DFT results

Calculations on Tc2Cl8F [C2/m] with r2SCAN+rVV10 yield a heat of formation of -1.07 eV per atom.

With r2SCAN, we obtain for Pd2ZnZr [Pmmn] a mean Zr Bader volume of 13.1 Å^3, a mean Pd Bader volume of 18.8 Å^3 and a mean Zn Bader volume of 13.5 Å^3.